- AlH3–N(CH3)3 bond cleavage in adsorbed AlH3(N(CH3)3) on Ru(0001) precovered by 9.8 O/nm², giving AlH3* + N(CH3)3*, 1.02 nm² cell: harmonic transition-state theory on rev-vdW-DF2 (remark: this method missed its lab check on clean surfaces' barriers; the barrier may be too high, as the path starts above the reactants' lowest state; any barrier to entering the layer is left out; may be too fast, as any rise to the separated fragments isn't counted) log10 of the reaction probability per collision from the gas (300 °C, if the layer doesn't block it) 0.0
- conversion of adsorbed N2H4 to 2 NH2 adsorbates on acac/Mo(321) at a surface ligand density of 1.8 nm⁻², 1.67 nm² cell, acac: acetylacetonate: harmonic transition-state theory on RPBE//rev-vdW-DF2 (remark: the layer has a lower arrangement that the search missed; any barrier to entering the layer is left out) log10 of the reaction probability per collision from the gas (300 °C, if the layer doesn't block it) 0.0